Task: estimate the PBE+D3(BJ) result for an ultrathin sheet of Hf2ZrS3Se3 (Cm) (3-layer).
Answer: computed band gap 0.51 eV